First-principles data

As vacancy near the interface of Al2O3 on cation-terminated In0.5Ga0.5As(001), 2.0 Å into the In0.5Ga0.5As from interface 1, its upper cation-terminated (001) face against Al2O3 | HSE (remark: one site in one model; one charge is only metastable; includes a wider rearrangement of the stack; this method missed its lab check) | (-1/-3) charge transition level above the VBM of In0.5Ga0.5As 1.60 eV | (-2/-3) charge transition level above the VBM of In0.5Ga0.5As 1.27 eV